When the (11-20) face of LaSrTeSe (R3m, No. 160) (11.0 Å film) is calculated with r²SCAN+rVV10, the DOS near E<sub>F</sub> (about ±0.2 eV) is 0.514 states/eV per atom.
When Al<sub>4</sub>Ca (I4/mmm, No. 139) is calculated with HISS, the DOS near E<sub>F</sub> (about ±0.2 eV) is 0.233 states/eV per atom.
When a two-dimensional (2D) nanosheet of TaPt<sub>3</sub>TeSe<sub>7</sub> (Pm, No. 6) (2 layers) is calculated with DFT (LDA), the DOS near E<sub>F</sub> (about ±0.2 eV) is 0.383 states/eV per atom.
When the (11-20) face of SnAgSc (P-6m2, No. 187) (4.7 Å film) is calculated with DFT-r2SCAN, the DOS near E<sub>F</sub> (about ±0.2 eV) is 0.952 states/eV per atom.
We ran DFT-HSE06 on the (110) face of CuIr<sub>8</sub> (I4/mmm, No. 139) (22.9 Å film) and found that its DOS near E<sub>F</sub> (about ±0.2 eV) is 0.811 states/eV per atom.
When the (110) surface of CdSn3Te4 (P4/mmm) (15.5 Å film) is calculated with DFT-PBEsol (remark: doubtful), the DOS near E<sub>F</sub> (about ±0.2 eV) is 0.186 states/eV per atom.
When Nb<sub>3</sub>Ta<sub>2</sub>Zr (P4/mmm, No. 123) is calculated with DFT-PBEsol, the DOS near E<sub>F</sub> (about ±0.2 eV) is 1.528 states/eV per atom, the Hill-averaged shear modulus G<sub>H</sub> is 38.87 GPa, the Young's modulus (Voigt–Reuss–Hill average) is 108.0 GPa, the second-order elastic constant C<sub>11</sub> is 238.5 GPa, the second-order elastic constant C<sub>12</sub> is 120.5 GPa and the second-order elastic constant C<sub>13</sub> is 130.5 GPa.
We ran DFT-HSE06 on the (110) face of linzhiite (FeSi<sub>2</sub>) (7.6 Å film) and found that its DOS near E<sub>F</sub> (about ±0.2 eV) is 0.324 states/eV per atom.
When the (110) face of In<sub>4</sub>Ir<sub>5</sub>Fe (P4/mmm, No. 123) (8.5 Å film) is calculated with DFT-PBEsol, the DOS near E<sub>F</sub> (about ±0.2 eV) is 0.814 states/eV per atom, the spin polarization near the Fermi level is -5.10 % and the maximum atom-resolved spin moment is 3.019 μB.
We ran DFT-HSE06 on a film with its surfaces parallel to the (110) planes of InPt<sub>2</sub>Sc (about 9 Å thick, with Ga for the outermost In) and found that its DOS near E<sub>F</sub> (about ±0.2 eV) is 0.307 states/eV per atom.
When the (110) surface of Sc3Ir2Cu (P4/mmm) (4.4 Å film) is calculated with HSE03+SOC (remark: doubtful), the DOS near E<sub>F</sub> (about ±0.2 eV) is 0.645 states/eV per atom.
When the (110) surface of Ti2Nb2CN3 (P4mm) (6.5 Å film) is calculated with DFT-r2SCAN, the DOS near E<sub>F</sub> (about ±0.2 eV) is 0.417 states/eV per atom.
We ran vdW-DF-cx on the (100) face of Pd<sub>4</sub>Pt<sub>4</sub>Fe (I4/mmm, No. 139) (8.2 Å film) and found that its DOS near E<sub>F</sub> (about ±0.2 eV) is 1.352 states/eV per atom, its spin polarization near the Fermi level is -13.64 % and its maximum atom-resolved spin moment is 3.251 μB.
When TiTe<sub>2</sub> (P6<sub>3</sub>mc, No. 186) is calculated with vdW-DF3-opt1, the DOS near E<sub>F</sub> (about ±0.2 eV) is 0.506 states/eV per atom.
We ran r²SCAN+rVV10 on the (100) face of CoTi (Pnma, No. 62) (10.4 Å film) and found that its DOS near E<sub>F</sub> (about ±0.2 eV) is 0.780 states/eV per atom.
When the (10-10) surface of Mg3Pt2PdGa3 (P-62m) (12.0 Å film) is calculated with DFT-r2SCAN (remark: doubtful), the DOS near E<sub>F</sub> (about ±0.2 eV) is 0.358 states/eV per atom.